Simulation summary

PBEsol+D3(BJ) gives K2AlGaSe4 [C2] (C2 configuration, 33% heteroatomic pairs) (remark: doubtful: it includes the strain energy of another functional's geometry) an energy relative to the C2 ordering with 100% unlike pairs of -1.030 meV atom⁻¹.
HSE06 predicts that Sn2SSeTe2 [P1] (remark: doubtful: it includes the strain energy of another functional's geometry) has an energy relative to the C2 ordering with 100% unlike pairs of 4.256 meV atom⁻¹.